Al₂N₃Sc (space group I4̄m2) by GGA-PBEsol -> conduction-band effective mass 0.45 m_0
TaRhPb (space group F-43m) by r²SCAN -> conduction-band effective mass 0.29 m_0
Cs₂F₄KRb (space group P2/m) by WC -> conduction-band effective mass 0.45 m_0
Ca₂SeSrTe₂ (space group C2/m) by mBEEF (remark: doubtful) -> conduction-band effective mass 0.40 m_0